| Compound | Symmetry | System | Theory | Remark | Result |
|---|---|---|---|---|---|
| β-gallia | - | nitrogen atom occupying an oxygen lattice site (N_O), threefold (two tetrahedral Ga neighbors) O site, charge +1, N relaxed off the site, no free-carrier scattering, 1e20 defects/cm³, averaged over directions | r2SCAN + T-matrix and Boltzmann transport | this method missed its lab check on dopants that give free carriers | lattice thermal conductivity at 300 K with defect scattering from the mass difference only 18.7 W/(m K) |
| indium(III) phosphide | - | cadmium atom occupying an indium lattice site (Cd_In), charge -1, no free-carrier scattering, 1e20 defects/cm³ | HSE06 (partly with r2SCAN force constants) + T-matrix and Boltzmann transport | the same calculation in r2SCAN missed its lab check on dopants that give free carriers | lattice thermal conductivity at 300 K with defect scattering from the mass difference only 71.6 W/(m K) |
| zincblende silicon carbide | - | molybdenum atom occupying a silicon lattice site (Mo_Si), charge +2, no free-carrier scattering | PBEsol (partly with r2SCAN force constants) + T-matrix and Boltzmann transport | the same calculation in r2SCAN missed its lab check on dopants that give free carriers; the defect's scattering is probably a little low; may not be converged in the phonon mesh; from a small supercell, whose images affect the defect strongly | κ_lat(300 K) at a defect concentration of 1×10¹⁷ cm⁻³ 480 W/(m K); lattice thermal conductivity at 300 K for a defect concentration of 1 × 10¹⁸ cm⁻³ 455 W/(m K); phonon thermal conductivity at 300 K and a defect density of 1 × 10¹⁹ cm⁻³ 355 W/(m K); lattice heat conductivity for 1 × 10²⁰ defects per cubic centimetre at 300 K 183 W/(m K) |
| MgO | Fm-3m | Be on Mg's site, neutral, Be relaxed off the site, 1e20 defects/cm³ | HSE06 (partly with r2SCAN force constants) + T-matrix and Boltzmann transport | the same calculation in r2SCAN missed its lab check | lattice thermal conductivity at 300 K with a boundary scattering length of 20 nm 16.9 W/(m K); lattice thermal conductivity at 300 K with a boundary scattering length of 100 nm 26.3 W/(m K); lattice thermal conductivity at 300 K with a boundary scattering length of 1000 nm 35.7 W/(m K) |
| silicon | - | interstitial gold (Au_i), charge +1, no free-carrier scattering | HSE06 (partly with r2SCAN force constants) + T-matrix and Boltzmann transport | the same calculation in r2SCAN missed its lab check on dopants that give free carriers; from a small supercell, whose images affect the defect strongly; rough, as an atom is too loosely held to be harmonic | κ_lat(300 K) at a defect concentration of 1×10¹⁷ cm⁻³ 171 W/(m K); lattice thermal conductivity at 300 K for a defect concentration of 1 × 10¹⁸ cm⁻³ 159 W/(m K); phonon thermal conductivity at 300 K and a defect density of 1 × 10¹⁹ cm⁻³ 120 W/(m K); lattice heat conductivity for 1 × 10²⁰ defects per cubic centimetre at 300 K 49.0 W/(m K) |
| aluminum nitride | - | arsenic atom occupying an aluminum lattice site (As_Al), neutral, 1e20 defects/cm³, averaged over directions | PBEsol (partly with r2SCAN force constants) + T-matrix and Boltzmann transport | the same calculation in r2SCAN missed its lab check | lattice thermal conductivity at 300 K with defect scattering from the mass difference only 168 W/(m K); phonon thermal conductivity at 300 K with defect-induced force-constant changes but no mass difference 134 W/(m K) |
| indium gallium zinc oxide | R3m, no. 160 | phosphorus atom occupying a zinc lattice site (P_Zn), ordered model, charge +3, no free-carrier scattering, 1e20 defects/cm³, averaged over directions | HSE06 (partly with r2SCAN force constants) + T-matrix and Boltzmann transport | the same calculation in r2SCAN missed its lab check on dopants that give free carriers; the real, disordered material conducts heat much less well | lattice thermal conductivity at 300 K with defect scattering from the mass difference only 24.4 W/(m K) |
| gallium(III) arsenide | - | nickel atom occupying a gallium lattice site (Ni_Ga), charge -1, 2 unpaired electrons, no free-carrier scattering | r2SCAN + T-matrix and Boltzmann transport | this method missed its lab check on dopants that give free carriers; the defect's scattering is probably a little low; leaves out scattering by the defect's spin or reorientation | κ_lat(300 K) at a defect concentration of 1×10¹⁷ cm⁻³ 42.4 W/(m K); lattice thermal conductivity at 300 K for a defect concentration of 1 × 10¹⁸ cm⁻³ 41.0 W/(m K); phonon thermal conductivity at 300 K and a defect density of 1 × 10¹⁹ cm⁻³ 34.7 W/(m K); lattice heat conductivity for 1 × 10²⁰ defects per cubic centimetre at 300 K 21.5 W/(m K); κ_lat(300 K) at a defect concentration of 1×10²¹ cm⁻³ 8.12 W/(m K) |